First-principles data

Hf3Zr3VBi2 (P-62m); r²SCAN with spin–orbit coupling; magnetic anisotropy constant K: 0.022 MJ/m³; magnetic anisotropy ΔE: 0.028 meV per magnetic atom
ZnRe2O8 (P-3m1, no. 164), p-type conduction; HSE06 with spin–orbit coupling; maximum power factor divided by relaxation time at 300 K: 24 ×10¹⁰ W/(m K² s); maximum power factor divided by relaxation time at 600 K: 29 ×10¹⁰ W/(m K² s); maximum power factor divided by relaxation time at 900 K: 29 ×10¹⁰ W/(m K² s)
TiAs2O7 (C2/c, no. 15), native Ti interstitial, under the most favorable growth conditions for the defect; r²SCAN with HSE06 band edges (remark: further charges may be stable); defect formation energy at the valence band maximum (q = +2): -2.09 eV
Mn2Pt9Al (P4/mmm); r²SCAN with spin–orbit coupling; magnetic anisotropy constant K: 0.34 MJ/m³; magnetic anisotropy ΔE: 0.19 meV per magnetic atom
Sr2CuRhO6 (I4/m); r2SCAN meta-GGA; Curie point T_c: 350 K; paramagnetic Curie temperature θ_p: 312 K
tetragonal ZrSiSe(001)/orthorhombic Bi2S3(100) interface; r²SCAN+rVV10 with HSE06 band edges (remark: this method failed a lab check: a barrier's change between two metals on one substrate); Schottky barrier height for electrons: 0.08 eV
Ti2Pd4In3 (C2/m, no. 12); r2SCAN meta-GGA; volume magnetization μ_0M: 0.076 T; spin polarization at the Fermi level: 16 %
CuAlHfS4 (Imma); HSE06 with spin–orbit coupling; Seebeck coefficient at zero doping and 600 K with 1/τ(E) ∝ DOS(E): -849 uV/K; Seebeck coefficient at zero doping and 900 K with 1/τ(E) ∝ DOS(E): -576 uV/K
chalcopyrite CuAlS2 (I-42d, no. 122), r2SCAN-optimized structure; G₀W₀@HSE06; theoretical smallest direct gap: 3.71 eV; vs experimental value: band gap = 3.49 eV (chalcopyrite, 300 K, direct, electroreflectance)
amorphous Fe79B16C5 alloy; r2SCAN meta-GGA (remark: a learned potential made the glass); Young's modulus (Y): 158.641 GPa
Ba2AuSb2 (C2/m, no. 12); r²SCAN+rVV10; EFG tensor eigenvalue V_zz for Au: 39.0 ×10²¹ V/m²; η of the EFG at Au: 0.27; modulus of the gold nuclear quadrupole coupling e²Qq/h: 516 MHz; highest pure quadrupole resonance frequency of gold: 261 MHz
CoNi2Cu2 (P-3m1); r²SCAN with spin–orbit coupling; magnetic anisotropy constant K: 0.48 MJ/m³; magnetic anisotropy ΔE: 0.055 meV per magnetic atom; magnetic anisotropy field H_K: 1.8 T; hardness parameter κ: 1.14; upper limit of the energy product: 92 kJ/m³
Rb2U2SnTe6 (C2/m, no. 12); r²SCAN+rVV10 shifted to the HSE06 gap; linear absorption coefficient (direct transitions, 589 nm): 23 per μm
Y3TaO7 (C222_1, no. 20), W dopant on a Ta site; r²SCAN with HSE06 band edges (remark: further charges may be stable); PL band width W(300 K) for hole capture by the 0 state: 0.70 eV
Rh2Pt9Ag (P4/mmm, no. 123); r²SCAN with spin–orbit coupling; magnetic anisotropy constant K: 0.57 MJ/m³; magnetic anisotropy ΔE: 0.32 meV per magnetic atom
C21H14N2O2 (P-1, no. 2); r²SCAN+rVV10 shifted to the HSE06 gap; linear absorption coefficient (direct transitions, 589 nm): 22 per μm
Sr3P6O6N8 (P-3, no. 147), native N interstitial; r²SCAN with HSE06 band edges (remark: further charges may be stable); transition level ε(3+/2+) measured from the VBM: 0.65 eV
Rb2AgAsS4 (P-1); r²SCAN with spin–orbit coupling; intrinsic thermopower at 900 K: -775 uV/K
Na3Y(CO3)3 (Ama2, no. 40), temperature: 300 K; r2SCAN meta-GGA; percentage contribution of four-phonon processes to the scattering of heat-carrying phonons: 9; coherences' conductivity κ_C as a percentage of total lattice thermal conductivity: 36
Ti4MnSb2 (I4/mcm); r2SCAN meta-GGA; Curie point T_c: 494 K
a-Te84In16; r2SCAN meta-GGA; low-frequency dielectric constant: 34.102
SrPtAuIn (R3m); r2SCAN meta-GGA; EFG tensor eigenvalue V_zz for Au: 25.6 ×10²¹ V/m²; η of the EFG at Au: 0.00; modulus of the gold nuclear quadrupole coupling e²Qq/h: 338 MHz; highest pure quadrupole resonance frequency of gold: 169 MHz
La4SnSi3 (Cm); r2SCAN meta-GGA; total magnetic moment per atom: 0.00 μB per atom
LaMn2Si (R3m, no. 160); r²SCAN with spin–orbit coupling; orbital moment of La for c-axis magnetisation: -0.008 μB; local orbital moment on La for spin quantisation along the a axis: -0.002 μB
hexagonal PtSb(10-10) on hexagonal SrTa4O11(11-20); r²SCAN+rVV10; interfacial dipole energy: 0.05 eV
BiTeCl/SnS2 vdW heterojunction; r²SCAN+rVV10 with HSE06 band edges (remark: this method failed a lab check: barrier for holes); VBM of SnS2 relative to BiTeCl: -0.191 eV
LaLuO3 (R-3c), electrons; HSE06 with spin–orbit coupling; Seebeck coefficient α for a doping density of 1e+18/cm³ at 900 K: -663 uV/K; Seebeck coefficient α for a doping density of 1e+19/cm³ at 900 K: -466 uV/K; Seebeck coefficient α for a doping density of 1e+20/cm³ at 900 K: -283 uV/K; Seebeck coefficient α for a doping density of 1e+21/cm³ at 900 K: -147 uV/K
Mn2Rh3Pt3 (Pmmm, no. 47); r²SCAN with spin–orbit coupling; orbital moment of Mn for c-axis magnetisation: 0.032 μB; local orbital moment on Mn for spin quantisation along the a axis: 0.032 μB
BiBrTe/arsenene vdW heterojunction; r²SCAN+rVV10 with HSE06 band edges; CBM of BiBrTe relative to arsenene: -1.061 eV
ordered CaSn0.5Ge0.5N2 (Pmn2_1, no. 31); r2SCAN meta-GGA (remark: signs depend on the cell's orientation); NLO coefficient d33: -0.78 pm/V
NiRhIrPd (P4mm, no. 99); r2SCAN meta-GGA; EFG tensor eigenvalue V_zz for Ir: 2.02 ×10²¹ V/m²; η of the EFG at Ir: 0.00; modulus of the iridium nuclear quadrupole coupling e²Qq/h: 39.9 MHz; highest pure quadrupole resonance frequency of iridium: 20.0 MHz
Sr8ZnSn2 (C2/m, no. 12), Mössbauer signal from 119Sn nuclei; r2SCAN meta-GGA; tin quadrupole splitting Δ: 0.45 mm/s; EFG tensor eigenvalue V_zz for Sn: 4.77 ×10²¹ V/m²